Calculated properties

1. GeHfO8TiZr (I-4, tetragonal): r²SCAN+D3(BJ)-ATM (remark: doubtful: the cell and its end members may not have kept one structure) energy of mixing from HfZr2TiO8 and HfGe2TiO8 in the I-4 structure 39.52 meV/atom